Computed values

crystal; system; method; remark; result
alpha-cristobalite SiO2 (101) surface carrying 4.9 × 10¹⁴ single silanols/cm²; "band of the antisymmetric deformation of CH3 bonded to C (mixed with the scissor of CH2 bonded to C and N; 13 modes per cell) at the reacting site after the step O-H* + Hf(NEt2)4 → O-Hf(NEt2)3* + HNEt2, cell area 1.6 nm²"; r2SCAN+rVV10; "not checked against measurements; the product may have lower forms"; infrared band strength per cell for out-of-plane polarisation 12 km/mol
gas-phase oxidative addition Cu(hfac) + N2H4 → Cu(hfac)(NH2)2; hfac: hexafluoroacetylacetonate; PW6B95-D3(BJ)//ωB97X-D3(BJ); "the same calculation in ωB97M-V missed its lab check on activation energies; spin-contaminated"; Δ‡H at 298 K (singlet PES, referenced to separated reactants) 21.3 kJ mol⁻¹